Relaxed structures from a DFT study of an ordered monolayer of the thiol C12H10S (R-SH → RS* + ½ H2, R = biphenyl-4-yl) on bare Ni(111)

They can include metastable forms, forms that only their symmetry keeps from distorting, and reference structures, such as a clean host or a free molecule. Many lattices were held, and may come from another functional. Learned potentials proposed many of the starting structures, and made any amorphous part.

A slab (24 C, 18 H, 32 Ni and 2 S atoms, net moment 19.6 μB), relaxed in rev-vdW-DF2 with the first 16 atoms held:
76
Lattice="-9.8011 0 0 0 -4.244 0 0 0 36" pbc="T T F"
Ni -7.351 -2.829 1
Ni -4.901 -2.829 1
Ni -2.45 -2.829 1
Ni 0 -2.829 1
Ni -8.576 -0.707 1
Ni -6.126 -0.707 1
Ni -3.675 -0.707 1
Ni -1.225 -0.707 1
Ni -8.576 -3.537 3.001
Ni -6.126 -3.537 3.001
Ni -3.675 -3.537 3.001
Ni -1.225 -3.537 3.001
Ni -7.351 -1.415 3.001
Ni -4.901 -1.415 3.001
Ni -2.45 -1.415 3.001
Ni 0 -1.415 3.001
Ni -4.903 -4.238 5.008
Ni -0.004 -4.239 5.029
Ni -8.581 -2.122 5.01
Ni -6.124 -2.117 5.029
Ni -3.683 -2.116 5.025
Ni -1.228 -2.123 5.013
Ni -7.357 -0.007 5.031
Ni -2.448 -0.008 5.031
Ni -7.358 -2.832 6.99
Ni -2.459 -2.83 6.988
Ni -0.004 -2.876 7.059
Ni -4.909 -2.793 7.07
Ni -8.537 -0.701 7.061
Ni -6.167 -0.716 7.065
Ni -3.645 -0.717 7.065
Ni -1.273 -0.695 7.065
S -4.844 -4.231 8.673
S -9.75 -1.436 8.652
H -2.642 -1.061 10.215
H -7.558 -0.337 10.189
C -4.371 -4.017 10.371
C -9.286 -1.627 10.355
H -1.123 -2.973 10.806
H -6.012 -2.671 10.816
C -8.177 -0.939 10.863
C -3.261 -0.456 10.884
C -5.162 -3.23 11.219
C -0.274 -2.41 11.206
C -7.891 -1.011 12.222
C -2.977 -0.377 12.243
C -4.861 -3.164 12.576
C -9.774 -2.471 12.563
H -2.116 -0.94 12.608
H -7.032 -0.445 12.583
C -3.774 -3.873 13.133
C -8.688 -1.758 13.115
H -0.606 -3.098 13.195
H -5.497 -2.535 13.205
H -1.746 -0.915 14.508
H -6.656 -0.47 14.483
C -3.492 -3.854 14.591
C -8.403 -1.773 14.573
H -0.273 -3.06 15.109
H -5.164 -2.565 15.122
C -7.318 -1.059 15.122
C -2.407 -0.323 15.145
C -4.31 -3.137 15.487
C -9.22 -2.488 15.471
C -7.064 -1.064 16.493
C -2.158 -0.317 16.516
C -8.967 -2.492 16.841
C -4.062 -3.133 16.858
H -1.312 -0.89 16.902
H -6.217 -0.491 16.876
C -2.982 -3.844 17.384
C -7.886 -1.781 17.363
H -9.621 -3.068 17.5
H -4.717 -2.555 17.514
H -7.686 -1.783 18.438
H -2.786 -3.841 18.459

A slab (24 C, 18 H, 32 Ni and 2 S atoms, net moment 19.7 μB), relaxed in rev-vdW-DF2 with the first 16 atoms held:
76
Lattice="-1.2251 6.366 0 -6.1257 -2.122 0 0 0 36" pbc="T T F"
Ni -6.126 -0.707 1
Ni -3.675 -0.707 1
Ni -4.901 1.415 1
Ni -2.45 1.415 1
Ni -6.126 3.537 1
Ni -3.675 3.537 1
Ni -1.225 3.537 1
Ni -2.45 5.659 1
Ni -4.901 -1.415 3.001
Ni -6.126 0.707 3.001
Ni -3.675 0.707 3.001
Ni -1.225 0.707 3.001
Ni -4.901 2.829 3.001
Ni -2.45 2.829 3.001
Ni -3.675 4.951 3.001
Ni -1.225 4.951 3.001
Ni -4.896 -0.007 5.008
Ni -2.456 0.001 5.044
Ni -6.129 2.123 5.038
Ni -3.67 2.12 5.016
Ni -1.219 2.115 5.031
Ni -7.346 4.239 5.011
Ni -4.892 4.236 5.037
Ni -2.447 4.238 5.012
Ni -6.145 -0.696 7.041
Ni -4.904 1.413 6.991
Ni -2.457 5.658 6.995
Ni -3.649 -0.678 7.078
Ni -2.454 1.365 7.079
Ni -6.128 3.481 7.071
Ni -3.687 3.548 7.063
Ni -1.193 3.564 7.069
S -4.921 -1.398 8.661
S -2.437 2.864 8.681
H -5.054 1.239 9.94
H -3.495 5.355 9.855
C -5.262 -0.883 10.328
C -2.768 3.377 10.355
C -5.226 0.468 10.7
C -3.283 4.644 10.661
H -6.742 3.439 10.987
H -2.056 1.489 11.132
C -5.482 -1.877 11.29
C -2.489 2.463 11.379
C -5.396 0.811 12.038
C -3.532 4.977 11.99
H -2.752 -0.416 12.214
H -5.336 1.865 12.321
C -5.656 -1.515 12.621
C -2.736 2.816 12.699
C -5.608 -0.169 13.03
C -3.264 4.076 13.038
H -7.079 4.071 13.36
H -2.482 2.111 13.493
H -6.653 2.139 14.022
H -1.958 0.2 14.147
C -5.811 0.194 14.449
C -3.475 4.443 14.455
C -6.366 1.436 14.807
C -2.163 -0.584 14.88
H -3.816 2.412 15.139
H -5.01 -1.658 15.245
C -3.711 3.459 15.433
C -5.484 -0.702 15.483
C -6.597 1.767 16.14
C -2.288 -0.242 16.225
H -7.055 2.728 16.386
H -2.206 0.805 16.525
C -5.715 -0.372 16.816
C -3.831 3.798 16.78
C -6.275 0.862 17.153
C -3.724 5.131 17.184
H -4.016 3.011 17.515
H -5.447 -1.086 17.599
H -6.466 1.116 18.199
H -3.815 5.397 18.24

A slab (24 C, 18 H, 32 Ni and 2 S atoms, net moment 19.9 μB), relaxed in rev-vdW-DF2 with the first 16 atoms held:
76
Lattice="-7.3508 4.244 0 -2.4503 -4.244 0 0 0 36" pbc="T T F"
Ni -2.45 -2.829 1
Ni -6.126 -0.707 1
Ni -3.675 -0.707 1
Ni -1.225 -0.707 1
Ni -7.351 1.415 1
Ni -4.901 1.415 1
Ni -2.45 1.415 1
Ni -6.126 3.537 1
Ni -4.901 -1.415 3.001
Ni -2.45 -1.415 3.001
Ni -8.576 0.707 3.001
Ni -6.126 0.707 3.001
Ni -3.675 0.707 3.001
Ni -1.225 0.707 3.001
Ni -7.351 2.829 3.001
Ni -4.901 2.829 3.001
Ni -3.674 -2.124 5.006
Ni -9.794 0.005 5.027
Ni -7.354 0.004 5.03
Ni -4.894 0.001 5.027
Ni -2.455 0.002 5.03
Ni -8.573 2.117 5.027
Ni -6.123 2.123 5.006
Ni -3.676 2.114 5.027
Ni -6.122 -0.713 6.989
Ni -1.217 -0.706 6.989
Ni -2.408 -2.843 7.068
Ni -8.568 -0.668 7.067
Ni -3.668 -0.685 7.07
Ni -7.366 1.399 7.071
Ni -4.866 1.387 7.068
Ni -2.479 1.39 7.069
S -3.71 -2.13 8.655
S -6.134 2.161 8.655
H -9.211 0.211 10.33
H -3.551 1.526 10.341
C -3.998 -1.9 10.395
C -6.469 2.312 10.397
H -2.036 -1.041 10.723
H -6.23 0.185 10.738
C -5.211 -2.299 10.972
C -6.726 3.566 10.966
C -2.977 -1.355 11.183
C -6.427 1.16 11.193
C -6.916 3.661 12.345
C -5.382 -2.175 12.351
C -3.173 -1.221 12.555
C -6.638 1.271 12.564
H -9.557 0.399 12.789
H -3.876 1.746 12.799
C -4.366 -1.645 13.163
H -2.376 -0.79 13.166
H -6.61 0.37 13.181
C -6.866 2.521 13.165
C -4.533 -1.562 14.641
C -7.018 2.631 14.643
H -1.66 -2.457 14.703
H -4.794 0.586 14.694
H -7.493 -0.775 14.945
H -1.824 0.553 14.95
C -4.749 -0.333 15.282
C -8.189 2.207 15.288
C -4.458 -2.723 15.426
C -5.972 3.146 15.424
C -4.91 -0.268 16.668
C -8.321 2.315 16.674
C -4.6 -2.657 16.813
C -6.095 3.237 16.811
H -1.898 -2.255 17.149
H -5.092 0.7 17.139
C -4.834 -1.431 17.437
H -7.713 -0.608 17.395
H -2.082 0.669 17.4
C -7.272 2.828 17.439
H -4.955 -1.381 18.522
H -7.37 2.905 18.525

A slab (24 C, 18 H, 40 Ni and 2 S atoms, net moment 24.7 μB), relaxed in rev-vdW-DF2 with the first 20 atoms held:
84
Lattice="1.2251 10.61 0 -4.9006 0 0 0 0 36" pbc="T T F"
Ni -2.45 1.415 1
Ni 0 1.415 1
Ni -3.675 3.537 1
Ni -1.225 3.537 1
Ni -2.45 5.659 1
Ni 0 5.659 1
Ni -3.675 7.781 1
Ni -1.225 7.781 1
Ni -2.45 9.903 1
Ni 0 9.903 1
Ni -3.675 0.707 3.001
Ni -1.225 0.707 3.001
Ni -2.45 2.829 3.001
Ni 0 2.829 3.001
Ni -3.675 4.951 3.001
Ni -1.225 4.951 3.001
Ni -2.45 7.073 3.001
Ni 0 7.073 3.001
Ni -3.675 9.195 3.001
Ni -1.225 9.195 3.001
Ni -3.677 2.124 5.016
Ni -1.224 2.119 4.997
Ni -2.451 4.247 5.017
Ni 0.005 4.248 5.016
Ni -3.68 6.362 5.021
Ni -2.449 8.488 5.03
Ni -0.007 8.477 5.015
Ni -1.23 10.598 5.011
Ni 1.22 10.589 5.038
Ni -1.238 6.364 5.064
Ni -2.434 1.401 6.99
Ni -0.008 1.412 6.987
Ni -1.215 3.508 6.985
Ni -3.676 7.783 6.992
Ni -3.638 3.445 7.066
Ni -2.465 5.649 7.087
Ni -0.049 5.697 7.068
Ni -1.227 7.759 7.089
Ni 0.007 9.893 7.061
Ni -2.482 9.955 7.098
S -3.823 4.838 8.686
S -1.256 9.32 8.784
H -1.048 1.331 9.098
C -1.006 0.776 10.048
H -1.559 3.703 10.129
C -2.93 5.374 10.132
C -0.431 10.152 10.161
H 0.726 7.125 10.39
C -1.896 4.596 10.664
C -3.368 6.517 10.81
H 0.203 2.267 10.99
C -0.303 1.305 11.124
C -0.407 9.482 11.391
H -0.924 8.526 11.5
C -1.298 4.971 11.864
C -2.777 6.863 12.019
H -0.474 4.359 12.237
H -3.024 2.376 12.287
C -0.236 0.633 12.359
H -3.156 7.751 12.527
C 0.292 10.025 12.468
C -1.724 6.11 12.581
C -3.339 2.117 13.302
H 0.302 9.471 13.41
C -4.389 1.2 13.503
C -1.088 6.512 13.86
H 0.259 4.801 13.995
H -2.23 8.352 14.107
H -1.846 3.385 14.202
C -2.66 2.679 14.382
C -0.079 5.73 14.46
C -1.459 7.7 14.523
C -4.721 0.86 14.828
H -0.654 0.18 15.021
C -3.003 2.332 15.691
C 0.529 6.118 15.652
C -0.853 8.088 15.717
C -4.034 1.414 15.907
H -3.583 5.491 16.078
H -1.17 9.017 16.199
C 0.147 7.3 16.291
H -2.462 2.767 16.535
H -4.322 1.142 16.926
H 0.63 7.605 17.222

A slab (24 C, 18 H, 40 Ni and 2 S atoms, net moment 24.6 μB), relaxed in rev-vdW-DF2 with the first 20 atoms held:
84
Lattice="-7.3508 -4.244 0 1.2251 -6.366 0 0 0 36" pbc="T T F"
Ni -6.126 -9.195 1
Ni -4.901 -7.073 1
Ni -2.45 -7.073 1
Ni -6.126 -4.951 1
Ni -3.675 -4.951 1
Ni -1.225 -4.951 1
Ni -4.901 -2.829 1
Ni -2.45 -2.829 1
Ni 0 -2.829 1
Ni -1.225 -0.707 1
Ni -6.126 -7.781 3.001
Ni -3.675 -7.781 3.001
Ni -4.901 -5.659 3.001
Ni -2.45 -5.659 3.001
Ni 0 -5.659 3.001
Ni -6.126 -3.537 3.001
Ni -3.675 -3.537 3.001
Ni -1.225 -3.537 3.001
Ni -2.45 -1.415 3.001
Ni 0 -1.415 3.001
Ni -4.905 -8.496 5.04
Ni -6.117 -6.377 5.022
Ni -3.673 -6.376 5.016
Ni -1.229 -6.374 5.04
Ni -2.44 -4.255 5.022
Ni 0.002 -4.254 5.016
Ni -4.898 -4.242 5.012
Ni -3.676 -2.126 5.011
Ni -1.223 -2.119 5.012
Ni -0.001 -0.004 5.011
Ni -6.12 -4.953 6.997
Ni -3.673 -4.942 6.999
Ni -4.879 -2.877 7.048
Ni -2.444 -2.831 6.997
Ni 0.002 -2.819 6.999
Ni -1.204 -0.754 7.049
Ni -6.12 -9.206 7.064
Ni -2.444 -7.084 7.064
Ni -4.936 -7.032 7.075
Ni -1.26 -4.91 7.075
S -3.745 -7.674 8.744
S -0.067 -5.548 8.746
H -4.63 -5.01 9.611
H -0.957 -2.881 9.612
C -3.214 -6.583 10.06
C 0.459 -4.453 10.062
C -3.839 -5.353 10.29
C -0.166 -3.223 10.29
H -5.376 -10.083 10.741
H -1.699 -7.97 10.736
C -5.881 -9.13 10.929
C -2.203 -7.017 10.925
C -3.461 -4.578 11.381
C 0.212 -2.447 11.382
H -3.98 -3.629 11.529
H -0.307 -1.497 11.527
C -5.516 -8.343 12.017
C -1.839 -6.232 12.014
C -6.136 -7.106 12.283
C -2.456 -4.994 12.281
H -4.729 -8.72 12.672
H -1.051 -6.61 12.668
H -7.187 -4.697 13.095
H -3.504 -2.585 13.096
C -5.758 -6.291 13.464
C -2.078 -4.181 13.463
C -6.401 -5.072 13.752
C -2.72 -2.963 13.753
H -4.206 -7.637 14.179
H -0.531 -5.533 14.18
C -4.75 -6.708 14.357
C -1.073 -4.602 14.357
C -6.063 -4.315 14.873
C -2.381 -2.207 14.875
H -5.359 -9.738 15.061
H -1.676 -7.63 15.065
C -4.413 -5.955 15.48
C -0.736 -3.852 15.482
C -5.068 -4.752 15.75
C -1.388 -2.647 15.752
H -3.622 -6.308 16.148
H 0.053 -4.207 16.15
H -4.796 -4.157 16.624
H -1.116 -2.054 16.628

A slab (24 C, 18 H, 40 Ni and 2 S atoms, net moment 24.1 μB), relaxed in rev-vdW-DF2 with the first 20 atoms held:
84
Lattice="-12.2514 0 0 0 -4.244 0 0 0 36" pbc="T T F"
Ni -9.801 -2.829 1
Ni -7.351 -2.829 1
Ni -4.901 -2.829 1
Ni -2.45 -2.829 1
Ni 0 -2.829 1
Ni -11.026 -0.707 1
Ni -8.576 -0.707 1
Ni -6.126 -0.707 1
Ni -3.675 -0.707 1
Ni -1.225 -0.707 1
Ni -11.026 -3.537 3.001
Ni -8.576 -3.537 3.001
Ni -6.126 -3.537 3.001
Ni -3.675 -3.537 3.001
Ni -1.225 -3.537 3.001
Ni -9.801 -1.415 3.001
Ni -7.351 -1.415 3.001
Ni -4.901 -1.415 3.001
Ni -2.45 -1.415 3.001
Ni 0 -1.415 3.001
Ni -7.357 -4.232 5.011
Ni -4.91 -4.239 5.009
Ni -2.451 -4.234 5.014
Ni -0.004 -4.237 5.014
Ni -11.033 -2.124 5.018
Ni -8.573 -2.113 5.029
Ni -6.13 -2.105 5.015
Ni -3.671 -2.118 5.015
Ni -1.228 -2.108 5.041
Ni -9.792 -0.002 5.024
Ni -9.801 -2.819 6.998
Ni -7.347 -2.789 7.043
Ni -4.906 -2.808 6.988
Ni -11.012 -0.706 6.993
Ni -3.703 -0.698 6.993
Ni -12.185 -2.81 7.062
Ni -2.53 -2.811 7.064
Ni -8.616 -0.71 7.099
Ni -6.102 -0.679 7.053
Ni -1.239 -0.686 7.057
S -1.182 -3.402 8.699
S -7.324 -0.129 8.749
H -5.034 -1.892 9.411
H -10.916 -0.286 9.615
C -0.79 -0.27 10.039
C -6.827 -0.998 10.232
C -5.662 -1.769 10.304
C -11.711 -0.628 10.29
H -2.851 -0.455 10.682
C -1.807 -0.706 10.898
H -8.505 -0.195 11.334
C -11.408 -1.407 11.401
C -7.619 -0.836 11.377
H -4.427 -3.032 11.501
C -5.318 -2.399 11.497
H -10.36 -1.66 11.579
C -1.484 -1.476 12.011
C -0.152 -1.839 12.299
C -7.261 -1.465 12.565
C -6.108 -2.272 12.657
H -2.298 -1.813 12.658
H -10.088 -3.219 12.811
H -3.71 -3.446 13.335
H -7.882 -1.296 13.447
C -12.053 -2.615 13.51
C -10.804 -3.253 13.636
C -5.752 -2.972 13.913
C -4.475 -3.532 14.11
C -0.694 -2.722 14.593
H -1.663 -2.219 14.554
C -10.462 -3.957 14.789
H -7.701 -2.726 14.839
H -9.491 -0.211 14.851
C -6.69 -3.122 14.953
C -4.152 -4.207 15.286
H -3.152 -0.388 15.403
C -0.355 -3.429 15.745
C -11.361 -4.051 15.853
C -6.368 -3.794 16.13
C -5.095 -0.097 16.307
H -1.07 -3.487 16.57
H -11.099 -0.373 16.75
H -7.124 -3.9 16.913
H -4.847 -0.64 17.222

A slab (12 C, 9 H, 24 Ni and 1 S atoms, net moment 14.3 μB), relaxed in rev-vdW-DF2 with the first 12 atoms held:
46
Lattice="-1.2251 6.366 0 -4.9006 0 0 0 0 36" pbc="T T F"
Ni -4.901 1.415 1
Ni -2.45 1.415 1
Ni -3.675 3.537 1
Ni -1.225 3.537 1
Ni -4.901 5.659 1
Ni -2.45 5.659 1
Ni -3.675 0.707 3.001
Ni -1.225 0.707 3.001
Ni -4.901 2.829 3.001
Ni -2.45 2.829 3.001
Ni -3.675 4.951 3.001
Ni -1.225 4.951 3.001
Ni -4.883 0.001 4.987
Ni -2.446 0.008 5.008
Ni -3.666 2.125 5
Ni -1.232 2.13 5.046
Ni -2.44 4.235 5.02
Ni -4.913 4.224 5.083
Ni -2.422 5.659 6.943
Ni -4.917 1.442 6.978
Ni -3.654 3.555 7.033
Ni -4.865 5.629 7.047
Ni -2.403 1.398 7.092
Ni -1.229 3.545 7.265
S -4.017 0.599 8.709
H -3.624 3.549 8.823
C -2.605 3.043 8.911
C -2.633 1.619 9.192
H -1.693 4.921 9.516
C -1.615 3.835 9.593
C -1.773 1.084 10.17
H -1.868 0.024 10.422
C -0.783 3.28 10.59
C -0.889 1.899 10.855
H -1.26 5.813 11.441
C -4.866 4.095 11.512
H -0.314 1.48 11.681
H -3.368 2.563 11.843
C -5.271 5.384 11.897
C -3.737 3.544 12.15
C -4.603 6.078 12.906
H -3.731 0.701 13.213
C -3.07 4.235 13.158
C -3.506 5.505 13.55
H -2.194 3.786 13.633
H -2.987 6.044 14.346

A slab (12 C, 9 H, 24 Ni and 1 S atoms, net moment 14.8 μB), relaxed in rev-vdW-DF2 with the first 12 atoms held:
46
Lattice="-1.2251 6.366 0 -4.9006 0 0 0 0 36" pbc="T T F"
Ni -4.901 1.415 1
Ni -2.45 1.415 1
Ni -3.675 3.537 1
Ni -1.225 3.537 1
Ni -4.901 5.659 1
Ni -2.45 5.659 1
Ni -3.675 0.707 3.001
Ni -1.225 0.707 3.001
Ni -4.901 2.829 3.001
Ni -2.45 2.829 3.001
Ni -3.675 4.951 3.001
Ni -1.225 4.951 3.001
Ni -4.89 0.004 5.017
Ni -2.449 0.002 5.02
Ni -3.677 2.118 5.015
Ni -1.234 2.109 5.04
Ni -4.904 4.249 5.025
Ni -2.447 4.243 5
Ni -3.659 3.54 6.998
Ni -1.237 3.535 7.009
Ni -2.438 5.635 6.987
Ni -2.456 1.409 7.083
Ni -4.939 1.462 7.056
Ni -4.863 5.598 7.079
S -4.019 0.542 8.754
H -3.637 3.356 9.556
C -2.791 1.37 9.766
C -2.87 2.743 10.047
H -3.026 5.88 10.221
C -1.863 0.579 10.456
C -2.005 3.305 10.981
H -2.1 4.366 11.217
C -1.013 1.152 11.394
C -1.062 2.53 11.681
H -5.092 5.107 11.78
H -0.273 0.522 11.893
C -4.725 4.502 12.615
C -5.066 3.139 12.684
H -3.624 6.145 13.467
C -3.876 5.085 13.555
C -4.51 2.377 13.729
H -4.766 1.319 13.828
C -3.326 4.312 14.58
C -3.645 2.954 14.658
H -2.644 4.761 15.306
H -3.221 2.338 15.456

A slab (12 C, 9 H, 24 Ni and 1 S atoms, net moment 14.7 μB), relaxed in rev-vdW-DF2 with the first 12 atoms held:
46
Lattice="-1.2251 6.366 0 -4.9006 0 0 0 0 36" pbc="T T F"
Ni -4.901 1.415 1
Ni -2.45 1.415 1
Ni -3.675 3.537 1
Ni -1.225 3.537 1
Ni -4.901 5.659 1
Ni -2.45 5.659 1
Ni -3.675 0.707 3.001
Ni -1.225 0.707 3.001
Ni -4.901 2.829 3.001
Ni -2.45 2.829 3.001
Ni -3.675 4.951 3.001
Ni -1.225 4.951 3.001
Ni -4.898 0.003 5.02
Ni -2.439 0.004 5.014
Ni -3.683 2.11 5.039
Ni -1.224 2.117 5.015
Ni -4.896 4.243 4.998
Ni -2.452 4.248 5.023
Ni -3.683 3.536 7.007
Ni -1.209 3.541 6.992
Ni -4.886 5.635 6.984
Ni -4.896 1.411 7.091
Ni -2.482 1.461 7.051
Ni -2.413 5.599 7.074
S -1.553 0.55 8.745
H -1.111 3.391 9.472
C -0.29 1.394 9.704
C -5.244 2.775 9.96
H -5.456 5.897 10.196
C -4.272 0.602 10.407
C -4.362 3.341 10.876
H -4.435 4.407 11.088
C -3.411 1.179 11.332
C -3.432 2.562 11.59
H -2.548 5.142 11.688
H -2.684 0.543 11.843
C -2.183 4.533 12.52
C -2.528 3.171 12.587
H -5.982 6.172 13.379
C -1.334 5.111 13.463
C -1.978 2.407 13.634
H -2.241 1.351 13.734
C -5.691 4.336 14.489
C -1.114 2.979 14.566
H -5.011 4.782 15.22
H -0.699 2.361 15.366
